Calculated properties

With HSE, we obtain for monoclinic As₆ScY₅ [C2/m] a calculated band gap of 0.0 eV. Calculations on monoclinic RhSiTa [P2₁/m] with r²SCAN yield a calculated band gap of 0.0 eV. Calculations on rhombohedral Br₃Cl₄HRb₈ [R3̄m] with r²SCAN+rVV10 yield a calculated band gap of 3.6 eV. Calculations on cubic Ca₆RuSr₂ [Fm3̄m] with r²SCAN yield a calculated band gap of 0.0 eV. With HSE, we obtain for trigonal HLi₂O₂V [P3̄m1] a calculated band gap of 2.5 eV. Calculations on rhombohedral MnNi₃ [R3̄m] with r²SCAN yield a calculated band gap of 0.0 eV. In the lab, MnNi3 (ordered fcc, Pm-3m) shows a band gap of 0 eV (metallic, no gap). With r²SCAN+rVV10, we obtain for In3Sb2 [P-3m1] a calculated band gap of 0.0 eV. Calculations on monoclinic Fe₄GdO₁₂Y₃ [Pm] with HSE yield a calculated band gap of 3.6 eV. Calculations on monoclinic AuSiTe [C2/m] with HSE yield a calculated band gap of 0.0 eV. Calculations on Y3Zn2Ga4 [C2/m] with r²SCAN yield a calculated band gap of 0.0 eV. Calculations on monoclinic HfK₂N₄U [P2/m] with HSE yield a calculated band gap of 2.3 eV. Calculations on monoclinic Ca₃Ce₂N₆Th [C2/m] with HSE yield a calculated band gap of 2.4 eV. Calculations on orthorhombic BaSc₂Te₄ [Cmcm] with HSE yield a calculated band gap of 0.8 eV. With HSE, we obtain for tetragonal Cl₂NdO₂Sm [P4mm] (remark: 4f levels left out) a calculated band gap of 6.1 eV. Calculations on tetragonal Cu₄Ga₄Pd [I4/mmm] with r²SCAN yield a calculated band gap of 0.0 eV. With HSE, we obtain for tetragonal GaNi₆Sb [P4/mmm] a calculated band gap of 0.0 eV. With r²SCAN, we obtain for orthorhombic La₄NO₃ [Cmmm] a calculated band gap of 0.0 eV. Calculations on monoclinic C₆H₁₄CuN₂O₅ [C2/c] with HSE yield a calculated band gap of 4.3 eV. With HSE, we obtain for hexagonal disodium peroxide (Na₂O₂) [P6̄2m] a calculated band gap of 4.0 eV. Calculations on monoclinic CrPSSe₃ [C2/m] with r²SCAN+rVV10 yield a calculated band gap of 0.6 eV. Calculations on rhombohedral BaIr₂Zn [R3̄m] with r²SCAN yield a calculated band gap of 0.0 eV. Calculations on monoclinic Ba₂PtSr₂ [C2/m] with r²SCAN+rVV10 yield a calculated band gap of 0.0 eV. With HSE, we obtain for tetragonal Br₁₀Ca₃Rb₄ [I4/mmm] a calculated band gap of 5.3 eV. Calculations on 6H-Ba₃GdO₉Ru₂ with HSE yield a calculated band gap of 1.4 eV.